First-principles data

crystal	system	functional	remark	thermodynamic charge transition level ε(0/-1) referenced to the GaN valence band maximum [eV]
interstitial H near the interface of Al2O3 on GaN(0001)	1.3 Å into the GaN from interface 1, the Ga face, (0001), of GaN against Al2O3, bonded to 1 N at charge +1, bonded to 1 Ga at charge -1	r2SCAN meta-GGA	one site in one model; a metastable level in HSE06; the H stays a proton, with its electrons on the stack's own atoms; its depth differs with its charge; the same calculation in HSE06 missed its lab check	1.50